DFT results

a 4-atom Pt cluster on bare AlN(10-10), lowest form found, unreacted with the surface by HSE06+D3(BJ)//r²SCAN+rVV10 (remark: the same calculation in r2SCAN+rVV10 missed its lab check; a larger cell may hold a lower, longer shape) => island binding energy per atom with respect to well-separated adatoms (> 0 if bound) 0.55 eV, cohesive energy per atom of the adsorbed cluster, including its bonding to the surface, vs. free atoms (positive = bound) 4.61 eV, E_2 + E_2 − EN (adsorbed clusters, N the total number of atoms) 1.40 eV
antiparallel bilayer of PtSe2 on ZrS2 with its upper layer shifted 5/12 of the cell's long diagonal from AbC CbA stacking, sites lettered from the bottom, anions in capitals, strained to a common lattice, AbC AcB is at 1/3 by r²SCAN+rVV10 (remark: not checked against measurements) => total energy relative to the AbC AcB stacking 10.29 meV per unit cell, d_int (distance between the layers' facing atomic planes) 3.133 Å, ΔV (top vacuum − bottom vacuum) 26.2 mV
β-Si3N4(0001) with 6.0 NH2 and 6.0 NH per nm², band of the umbrella of CH3 bonded to C (one mode per cell) at the reacting site after the step N-H* + Si(nPr)Cl3 → N-Si(nPr)Cl2* + HCl, 1.5 nm² cell by r²SCAN+rVV10 (remark: not checked against measurements; the product may have lower forms) => infrared intensity per cell for polarization perpendicular to the surface 2.5 km/mol
Ag substituting for Cu at the (101)[010] symmetric tilt grain boundary in θ-CuAl2, substituting for Cu on the boundary plane, one solute atom per 0.92 nm² by r2SCAN (remark: not checked against measurements; a lower structure of the clean boundary exists) => E_seg relative to a substitutional site in bulk CuAl2 (negative if bound) -0.23 eV
gas-phase reaction Mo(cod)(CO)4 → Mo(cod)(CO)3 + CO, cod: 1,5-cyclooctadiene by a collision-limit estimate on ωB97M(2)//PBE0-D3(BJ) (remark: not checked against measurements) => common logarithm of an upper bound on the high-pressure-limit rate constant in s⁻¹ at 200 °C 1.0, common logarithm of an upper bound on the high-pressure-limit rate constant in s⁻¹ at 300 °C 4.0, common logarithm of an upper bound on the high-pressure-limit rate constant in s⁻¹ at 400 °C 6.2
monoclinic hafnium dioxide, Au_i defect, spin magnetic moments of 1 and 0 μB in charge states +2 and +1, respectively by HSE06 (remark: one charge is never the lowest (negative U)) => (+2/+1) charge transition level above the VBM 2.10 eV, (+2/+1) charge transition level below the CBM 3.62 eV
ionization of [WO(C6H4O2)(OH)2(H2O)] in water to its conjugate base [WO2(C6H4O2)(OH)(H2O)]⁻ and H⁺, ligand, in any protonation state: catecholate by ωB97M-V/SMD//B3LYP-D4 with 12 explicit outer waters (remark: this method missed its lab check; the method's mean absolute error on like measurements is 1.6 log units) => dissociation constant (pKa, 25 °C) 1.1, standard-state reaction Gibbs free energy (25 °C) 6.5 kJ mol⁻¹
low quartz (silicon dioxide), (Cu_i + N_O) complex, global-minimum configuration found for each charge state by HSE06 (remark: not checked against measurements) => algebraically smallest eigenvalue of Pij, the elastic dipole tensor, in the 0 charge state (positive if the crystal expands) 1.7 eV, middle principal value of the elastic dipole tensor Pij at q = 0 (positive = expands the crystal) 3.6 eV, largest eigenvalue of the defect force-dipole tensor at charge 0 (positive when the defect expands the lattice) 5.4 eV